Crystal  Symmetry  Case  Method  Remark  Substitution energy E_sub [eV]
TiS  P-6m2  I substituting for S, 1 in 27  DFT-r2SCAN  -  4.0
pyrite-type SnO2  Pa-3  Ta at the Sn position, on 1 of 8 sublattice sites  r2SCAN+SOC  -  -2.8
1T-TiS2  -  vanadium at the Ti position, on 1 of 9 sublattice sites  SevenNet-0+D3(BJ) (machine-learned potential)  -  1.4
PtCu3  Pm-3m  As substituting for Pt, 1 in 8  DFT-PBEsol  -  0.4
9R-BaRuO3  -  Se at the O position (site 1 of 2), on 1 of 18 sublattice sites  DFT-r2SCAN  -  3.9
Hf3Te2  I4/mmm  Au at the Hf position (13-fold site), on 1 of 15 sublattice sites  DFT-r2SCAN  doubtful: it includes the strain energy of another functional's geometry  0.7
KCu2NbSe4  Pm  Te substituting for Se (next to 1 Cu and 1 Nb), 1 in 16  PET-OMat-S (machine-learned potential)  -  0.6
TaIrSi  Pnma  Pb at the Ir position, on 1 of 8 sublattice sites  DFT-HSE06  -  6.8
wurtzite-stannite Cu2ZnSnS4  -  Ta at the Sn position, on 1 of 4 sublattice sites  DFT (LDA)  doubtful: it includes the strain energy of another functional's geometry  -0.4
In4As3Sb  Pmm2  S at the As position (site 2 of 2), on 1 of 12 sublattice sites  PET-OMAD-S+D3(BJ) (machine-learned potential)  -  -0.8
ScZrSnC  P-6m2  N substituting for C, 1 in 8  PET-OMAD-S (machine-learned potential)  -  -2.5
HfZr3Sb2P2  P3m1  Br substituting for P (next to 3 Hf and 3 Zr), 1 in 8  DFT-HSE06  -  3.1
Sn2Se3Te  Pm  Ge at the Sn position (next to 5 Se and 1 Te), on 1 of 8 sublattice sites  HSE06+D3(BJ)  doubtful: it includes the strain energy of another functional's geometry  0.9
Al3B2P4As  Cm  Si at the Al position (next to 1 As and 3 P), on 1 of 21 sublattice sites  DFT-r2SCAN  doubtful  1.6
Ti3VFe4  P4/mmm  Mn substituting for Fe (8-fold site), 1 in 16  DFT-r2SCAN  doubtful  0.2
La3GaO  R-3m  N at the O position, on 1 of 7 sublattice sites  DFT-HSE06  -  2.5